Calculated properties

Formula  System  Theory  Remark  Result
bixbyite In2O3  Ga–F complex (Ga_In–F_i), charge 0, spin 1/2, on the In site with 6 O at a mean 2.18 Å, about C1 symmetry, nucleus: O with 1 Ga at 2.12 Å and 3 In at 2.16 to 2.21 Å, 2.49 Å from the atom with the most spin  r2SCAN on HSE06 geometries  in a test radical the isotropic part was over 25% off the all-electron value  ¹⁷O A_iso -29.5 MHz; ¹⁷O dipolar hyperfine coupling T (A∥ = a_iso + 2T) -22.0 MHz
amorphous InGaO_x (In/Ga = 1/5)  O atom (bonded to 1 In and 2 Ga at 1.79 to 2.10 Å), defect-free, quenched sample 6  r²SCAN  such values missed their lab check; a learned potential made the glass  ¹⁷O C_Q 4.76 MHz; η_Q 0.53
α-MoTe2  Ag interstitial, in the growth that favours it most, with chemical potentials relative to the elements of 0 eV for Ag  r2SCAN+rVV10 with HSE06 band edges  a lower state may be missing; not checked against measurements  defect formation energy at the valence band maximum (q = +1) 0.75 eV; defect formation energy at the valence band maximum (q = 0) 1.88 eV; formation energy for E_F in the middle of the band gap 1.35 eV
β-Ga2O3  Sn–vacancy complex (Sn_Ga–V_O), on the Ga site with 6 O neighbours at a mean 2.00 Å and the O site with 4 Ga neighbours at a mean 2.01 Å, net spin 1 μB at charge +2 and 0 μB at charge +1, in a metastable form at charge +2 and +1  HSE  one charge is never the lowest (negative U); the pair isn't bound at some charges; such values missed their lab check  reorganization energy in charge state +2, from the optimized geometry of charge state +1 1.31 eV; HR factor, q = +2, starting at the q = +1 geometry 50; effective phonon frequency ħΩ for charge state +2 in the +2/+1 configuration coordinate diagram 22 meV; reorganization energy in charge state +1, from the optimized geometry of charge state +2 1.15 eV; HR factor, q = +1, starting at the q = +2 geometry 44; effective phonon frequency ħΩ for charge state +1 in the +2/+1 configuration coordinate diagram 22 meV
Cl-Ge(100) surface (2×1, 1 Cl on each dimer atom)  etch step (*Ge)2(*GeCl)GeCl + HF(g) → (*Ge)2GeClF + *GeHCl (HF breaking the Ge-Ge dimer bond), 1.28 nm² cell  transition-state theory on r2SCAN+rVV10  this method missed its lab check on barriers  log₁₀ of the surface reaction rate constant k (s⁻¹) from the adsorbed state at 25 °C -12.7; log₁₀ of the surface reaction rate constant k (s⁻¹) from the adsorbed state at 250 °C -1.9; log₁₀ of the surface reaction rate constant k (s⁻¹) from the adsorbed state at 600 °C 3.9
amorphous In-Ga-Zn-O (In:Ga:Zn = 2:1:1)  O atom (bonded to 2 In and 1 Ga; to 3 In and 1 Ga without the defect; 2.42 Å from the defect) at an O vacancy holding two H (charge 0; as two H on metals; the missing O was bonded to 1 In, 2 Ga and 1 Zn; nearest metals Ga at 1.7 Å, Zn at 1.8 Å, In at 2.2 Å, Ga at 3.1 Å and In at 3.7 Å)  r²SCAN  not checked against measurements; a learned potential made the glass; with the core hole its sign may differ  initial-state contribution to the O 1s binding energy shift from the average over O atoms in the defect-free film -0.22 eV; O 1s BE shift (initial state only, same atom, defective minus pristine) -0.35 eV
a single Nb adatom on Zr(0001)  -  transition-state theory on r2SCAN+rVV10 with PBEsol's prefactor  this method missed its lab check on barriers; probably depends on the cell's size; the slab's magnetism may be an artefact; the prefactor is assumed, and may be tenfold off  surface exchange rate per path for the adatom at 25 °C 0.0049 s⁻¹; surface exchange rate per path for the adatom at 100 °C 3.8 s⁻¹; surface exchange rate per path for the adatom at 250 °C 7500 s⁻¹; surface exchange rate per path for the adatom at 400 °C 500000 s⁻¹
reaction RuCp2(g) + 25/3 O3(g) → Ru(s) + 10 CO2(g) + 5 H2O(g)  -  optB88-vdW//rev-vdW-DF2  this method missed its lab check, putting depositions too far uphill  reaction energy without zero-point or thermal corrections -64.23 eV; reaction free energy at 200 °C with each gas at 1 bar -67.61 eV; reaction free energy at 300 °C with each gas at 1 bar -68.41 eV; reaction free energy at 400 °C with each gas at 1 bar -69.20 eV